First-principles data

We ran BEEF-vdW on rev-vdW-DF2 geometries on an ordered monolayer of the phosphonic acid C4H11O3P (R-PO(OH)2 → RPO3* + H2, R = butyl) on bare Ru(0001) (3.97 molecules per nm², 1 per cell) (remark: this kind of calculation missed its lab check; such changes were mostly too negative) and found that its ΔΦ is -0.94 eV.
We ran optB88-vdW on rev-vdW-DF2 geometries on an ordered monolayer of the carboxylic acid C7H5F9O2 (R-COOH → RCOO* + ½ H2, R = 1H,1H,2H,2H-perfluorohexyl) on (111) face of bare copper (3.04 molecules/nm², 1 per cell) (remark: this kind of calculation missed its lab check; such changes were mostly too negative; noisy by about 0.05 eV) and found that its ΔΦ is 0.09 eV.
When an ordered monolayer of the carboxylic acid C7H6O2 (R-COOH → RCOO* + H*, R = phenyl, H* on a surface anion) on pristine (001) facet of monoclinic-phase HfO2 (2.53 molecules/nm², 2 per cell) is calculated with optB88-vdW on rev-vdW-DF2 geometries (remark: this kind of calculation missed its lab check; such changes were mostly too negative; includes a rearrangement of the surface), the work function shift ΔΦ on coating (vacuum-level step, excluding band bending) is -2.04 eV.
We ran r2SCAN+rVV10 on rev-vdW-DF2 geometries on an ordered monolayer of the phosphonic acid C10H6F17O3P (R-PO(OH)2 → RPO3H* + H*, R = 1H,1H,2H,2H-perfluorodecyl, H* on a surface anion) on pristine α-Al2O3(0001) (3.41 molecules/nm², 2 per cell) (remark: this kind of calculation missed its lab check; such changes were mostly too negative; protons moved, so the layer isn't quite the equation's product; includes a rearrangement of the surface) and found that its work function shift ΔΦ on coating (vacuum-level step, excluding band bending) is 1.59 eV.